Simulation summary

compound  symmetry  system  functional  remark  result
amorphous Si$_3$N$_4$ surface with 4.3 NH$_2$ nm⁻² and 4.3 NH nm⁻²  -  HfI4 adsorbed on a full inhibitor layer of butanal (bound by butanal → C4H8O*; 0.9 per nm²), 1.16 nm² cell, gas at 10 Pa  transition-state theory on optB88-vdW//r2SCAN+rVV10  not checked against measurements; one patch of a glass that a learned potential made; the slab has a lower form; with estimated vibrations  log10 of the equilibrium fractional coverage by the intact molecule, ignoring reactions (250 °C) 0.0
Mo(110), with half a layer of O in threefold hollows (2×1)  -  surface Mo atom (bonded to 2 O and 10 Mo, and to O of the adsorbate; 1.1 Å below the adsorbate-free surface's top heavy atom) beside intact adsorbed OH, coverage 0.89 per nm²  RPBE ΔSCF on r2SCAN+rVV10 geometries  -  core-level Mo 3d5/2 binding energy (from the Fermi level, calibrated to one measured line) 228.37 eV; core-level Mo 3d5/2 binding-energy shift (relative to the substrate's own line) 0.48 eV
otherwise H-terminated Ge(110)  -  reaction AsCl3(g) → AsCl2* + Cl* (dissociative adsorption) at two bonded surface atoms (bare Ge and bare Ge), 1.36 nm² cell  transition-state theory on HSE06-D3(BJ)//r2SCAN+rVV10 with a ωB97M-V cluster correction  r2SCAN+rVV10 missed its lab check on barriers  log10 of the rate of crossing the barrier in s⁻¹ (from the gas at 1 Torr, per free site, 300 °C) 3.2; log10 of the rate of crossing the barrier in s⁻¹ (from the gas at 1 Torr, per free site, 400 °C) 2.9; log10 of the rate of crossing the barrier in s⁻¹ (from the gas at 1 Torr, per free site, 500 °C) 2.8; log10 of the rate constant of crossing the barrier in s⁻¹ (from the adsorbed state, 300 °C) 9.9; log10 of the rate constant of crossing the barrier in s⁻¹ (from the adsorbed state, 400 °C) 10.3; log10 of the rate constant of crossing the barrier in s⁻¹ (from the adsorbed state, 500 °C) 10.5
Li_Zn at the 180° (11$\bar{2}$0) domain wall in wurtzite ZnO  -  the armchair inversion boundary, charge -1, one defect per 116 Å² of wall, wall moving held flat  r2SCAN on r2SCAN+rVV10 geometries  not checked against measurements; uncorrected for its images' field, which can attract the wall  barrier for the wall to step through the defect (easier direction) 0.937 eV; barrier for the wall to step through the defect (harder direction) 0.937 eV; highest overall climb for the wall to pass the defect (easier direction) 0.988 eV; highest overall climb for the wall to pass the defect (harder direction) 0.988 eV
clean TiN(100) surface  -  ordered monolayer of the phosphonic acid C4H11O3P (R-PO(OH)2 → RPO3* + H2, R = butyl), 3.74 molecules per nm², 1 per cell  r2SCAN+rVV10 on rev-vdW-DF2 geometries  not checked against measurements  reaction energy per molecule (from the uncoated surface and the gas, negative if favourable) -3.34 eV; work function of the uncoated surface 2.79 eV
L10 GaTi  -  r2SCAN structure  DFT (PBEsol)  -  product ρλ of resistivity and mean free path (constant mean free path, along a) 8.60 ×10⁻¹⁶ Ω m²; product ρλ of resistivity and mean free path (constant mean free path, along c) 12.2 ×10⁻¹⁶ Ω m²; product ρλ of resistivity and mean free path (constant mean free path, from the conductivity's mean over directions) 9.53 ×10⁻¹⁶ Ω m²
isolated neutral Hf–W diatomic system  -  lowest electronic state found, spin-unrestricted  scalar-relativistic LDA  unlike r2SCAN's  net number of unpaired spins (1.6 Å apart) 0.00; net number of unpaired spins (2.2 Å apart) 2
low-density a-InGaZnO$_4$ (ρ = 5.24 g/cm³)  -  O atom (bonded to 1 In and 2 Zn; 3.96 Å from the defect) at interstitial H (charge -1; as a hydroxyl; nearest metals Zn at 2.4 Å, Zn at 2.5 Å, Zn at 2.6 Å, In at 3.1 Å and Ga at 3.3 Å)  DFT (r2SCAN)  not checked against measurements; a learned potential made the glass; metals trap two of the electrons, and in HSE06 such forms are almost never as stable as charge +1; includes a lasting rearrangement of the glass; without the cell's charged background, about 0.2 eV higher per unit of positive charge; with the core hole its sign may differ  initial-state O 1s binding-energy shift (relative to its element's mean in the defect-free film) -0.78 eV; initial-state O 1s binding-energy shift (relative to the same atom without the defect) 0.16 eV
hydroxylated rutile-phase SnO$_2$(110) bearing 4.7 terminal and 4.7 bridging OH groups per nm²  -  reaction O-H* + Sn(NMe2)4 → O-Sn(NMe2)3* + HNMe2 (first ligand exchange), 1.29 nm² cell  RPBE//r2SCAN+rVV10  r2SCAN+rVV10 missed its lab check on barriers; a barrierless path may exist; sensitive to the slab's thickness  activation barrier (from the adsorbed state) -0.29 eV; transition-state energy (relative to the separated reactants) 0.47 eV
CCCCHCH ring adsorbed on Al/Ir-terminated IrAl(110)  -  -  rev-vdW-DF2  -  net Bader charge on the adsorbate -1.41 e; work function change on adsorption (one adsorbate per 1.02 nm²) -0.23 eV; highest harmonic wavenumber of the adsorbate 3068 cm-1
clean alpha-phase MoO$_3$(010) substrate after H$_2$S adsorption  -  coverage 0.77 per nm², intact  HSE06-D3//r2SCAN+rVV10  not checked against measurements  adsorption energy (negative if bound) -0.24 eV
Si2N2O  Cmc21  vacancy of O next to a vacancy of Si, charge -1, spin 1/2, about C1 symmetry, nucleus: O with 2 Si at 1.61 to 1.63 Å, 2.79 Å from the atom with the most spin  hybrid DFT (HSE06)  -  isotropic ¹⁷O hyperfine coupling a 3.10 MHz; axial ¹⁷O hyperfine coupling b (A∥ = a + 2b) -0.26 MHz; quadrupole coupling eQVzz/h of ¹⁷O -5.45 MHz; field-gradient asymmetry η 0.08; net spin on the atom (in its Voronoi cell) -0.001 electrons
HfZrO4  P-1  Mg on Hf's site, an ordered alloy  DFT (r2SCAN)  this charge state isn't settled  distance from the Mg atom to its nearest neighbour, O (charge +1) 2.05 Å; displacement of the Mg atom from the lattice site (charge +1) 0.36 Å
a-InGaO (In:Ga = 3:1)  -  O atom (bonded to 2 In and 1 Ga; 3.93 Å from the defect) at interstitial H (charge -1; as a hydroxyl; nearest metals In at 2.4 Å, In at 2.5 Å, In at 2.6 Å, Ga at 2.9 Å and In at 2.9 Å)  LAK on r2SCAN geometries  such values missed their lab check; a learned potential made the glass; it may ionize in a larger cell; metals trap two of the electrons, and in HSE06 such forms are almost never as stable as charge +1; the sign means little, as η is near 1  quadrupole coupling C_Q of ¹⁷O -2.98 MHz
substitutional Al (Ni site) at the (011) twin boundary of NiSi in the MnP structure  -  1.51 solute atoms per nm²  PBEsol + Landauer transport  the same calculation in r2SCAN missed its lab check on pure metals' clean boundaries; may not be converged  specific resistance added to the clean boundary's -0.020 fΩ m²; specific resistance 1.76 fΩ m²; mean electron reflection probability 50.1 %; Landauer conductance per area 0.2844 ×10¹⁵ S/m²
gas-phase reaction SiH3(NsBu2) + NH3 → SiH2(NH2)(NsBu2) + H2  -  -  ωB97M(2)//PBE0-D3(BJ)  not checked against measurements; the barrier from the reactants' complex may be much higher  activation enthalpy at 298 K (one step, from separated reactants) 157.7 kJ/mol
HfO$_2$($\bar{1}$11) (monoclinic, hydroxylated, 2.3 terminal OH nm⁻² + 2.3 bridging OH nm⁻²)  -  C atom (in C6H16HfN2; bonded to 3 H and C; C-C 1.53 Å) of the adsorbed product of the step O-H* + O-Hf(NEtMe)3* → (O)2Hf(NEtMe)2* + HNEtMe (earlier: Hf(NEtMe)4 binds at O-H and loses NEtMe as HNEtMe), coverage 0.76 per nm²  r2SCAN on r2SCAN+rVV10 geometries  the product may have lower forms  Bader charge of C (ground state) 0.00 e; Bader charge of C (with the core hole, counting its charge) -1.11 e; adsorbate's gain of Bader electrons with the core hole (which overstates the charge transfer) 0.16
H interstitial in 2:1:3 (In:Ga:Zn) amorphous In-Ga-Zn oxide  -  162-atom sample no. 3  DFT (r2SCAN)  a learned potential made the glass; not checked against measurements; the RPA puts such levels lower in energy  transition level below conduction band (+1/-1, between each charge's most stable site, counting only the hydride at -1) -0.94 eV; transition level below conduction band (+1/-1, between each charge's most stable site) -0.74 eV
slab model of the orthorhombic Pca21 ZrO$_2$ (111) surface (free-standing, 10 cation layers)  -  polar axis c, with 4 H2O taken up on each face and 1 × (H⁺ taken off on the positive face and H⁺ added on the negative face) per 46 Å² cell  r2SCAN+rVV10  not checked against measurements  mean bond length of O bound to 3 cations (at the polarization's negative face) 2.13 Å; mean Bader charge of O bound to 3 cations (at the polarization's negative face) -1.32 e; mean bond length of O bound to 4 cations (at the polarization's negative face) 2.18 Å; mean Bader charge of O bound to 4 cations (at the polarization's negative face) -1.34 e; mean bond length of OH bound to 1 cation (at the polarization's negative face) 2.18 Å; mean Bader charge of OH bound to 1 cation (at the polarization's negative face) -0.69 e
Si vacancy on the Si-terminated B20-RhSi(111) surface  -  ideal cut, lowest-energy termination  RPBE  the same calculation in r2SCAN missed its lab check on pure metals' adatoms; this ideal face wouldn't be stable in equilibrium  migration barrier 0.98 eV; activation energy of diffusion, formation plus migration (stoichiometric crystal at 300 °C) 1.33 eV
C  Fd-3m  As on C's site next to a vacancy of C, charge +1, spin 1, about D3d symmetry, nucleus: C with 4 C at 1.53 to 1.55 Å, 2.44 Å from the atom with the most spin, mean of 12 alike  DD-PBE0 on HSE06 geometries  -  isotropic ¹³C hyperfine coupling a 3.23 MHz; axial ¹³C hyperfine coupling b (A∥ = a + 2b) 1.39 MHz; net spin on the atom (in its Voronoi cell) 0.018 electrons
W-terminated WC-type WC(0001) / fcc Rh(111) junction  -  listed from the bottom up, matched at 13:16 surface cells, strained by up to 1.2%, each crystal's close-packed rows turned from the last one's by 14°  DFT (r2SCAN)  an idealized interface; a lower structure may exist  interlayer spacing (between the lower WC and the upper Rh) 2.05 Å; shortest C-Rh distance (between the lower WC and the upper Rh) 3.41 Å; shortest W-Rh distance (between the lower WC and the upper Rh) 2.61 Å
the aqueous cleavage of the Si-O bond of Si(OSiH3)F2-OSiH3 (a cluster model of SiO2) by NH2O⁻  -  3 further explicit waters, etchant at 1 mol/L, associative path  ωB97M-V/C-PCM//B3LYP-D4  this method missed its lab check  Gibbs energy of the product complex relative to the separated reactants (25 °C) -38.7 kJ/mol
reaction of the OH⁻ anion with Ga(OH)$_2$(H$_2$O)–AsH$_2$ (model compound for GaAs) that cleaves the Ga–As linkage in water  -  2 further explicit waters, etchant at 1 mol/L, hydrolysis  LC-ωPBE-D3(BJ)/SMD//B3LYP-D4  this method missed its lab check; includes the metal's uptake of water; the metal may hold too few waters  Gibbs energy of the reactant complex relative to the separated reactants (25 °C) -54.4 kJ/mol; Gibbs energy of the first transition state relative to the separated reactants (Ga-O forms and Ga-As breaks, 25 °C) 37.8 kJ/mol; Gibbs energy of the intermediate relative to the separated reactants (with the bond broken and no new group other than water on the metal, 25 °C) 17.8 kJ/mol; Gibbs energy of the second transition state relative to the separated reactants (H transfer, 25 °C) 17.4 kJ/mol; Gibbs energy of the product complex relative to the separated reactants (25 °C) -53.9 kJ/mol